Calculated properties

ZnTl2SnAs4 (I-42m) was studied in DFT (PBEsol), where its G_Hill equals 25.17 GPa, its Young's modulus E in the Hill approximation equals 65.17 GPa, its elastic modulus C11 equals 73.75 GPa, its elastic modulus C12 equals 42.64 GPa, its elastic modulus C13 equals 41.96 GPa and its elastic modulus C33 equals 75.16 GPa.